We ran r2SCAN+rVV10 on As4Ge13Te2 (Fd-3m) and found that its bulk modulus K is 62 GPa.

When the Pt-Sn compound Pt4Sn (P4/m) is calculated with DFT-r2SCAN, the shear modulus of elasticity is 55 GPa and the E is 152 GPa.

We ran DFT-PBEsol on Th6Zr21C26 (Fm-3m) and found that its crystallographic density D_x is 8.07 g/cm^3, its decomposition energy ΔE_d (compound minus competing phases) is 99 meV atom⁻¹ and its DOS at the Fermi level is 0.26 per eV per atom.

When the Cu-Al compound Cu4Al3 (Cmcm) (slab: large) is calculated with DFT-r2SCAN, the ΔE_Cl* (r2SCAN) is -0.97 eV.

When the (102) surface of Zr6ON2 (Pnnm) is calculated with DFT-r2SCAN, the WF is 2.89 eV.

When wolframite-type ScTaO4 (P2/c) is calculated with DFT-HSE06, the theoretical smallest direct band-gap energy E_g,dir is 5.83 eV, the theoretical E_gap with SO coupling is 5.82 eV, the crystallographic density D_x is 6.91 g/cm^3 and the decomposition energy ΔE_d (compound minus competing phases) is -68 meV atom⁻¹.

When Pt5Ge4 (I4/m) is calculated with DFT-PBEsol, the shear modulus of elasticity is 18 GPa and the E is 52 GPa.

We ran DFT-r2SCAN on the Co-Al compound Co8Al7 (P4/m) and found that its volume is 11.4 A^3/atom.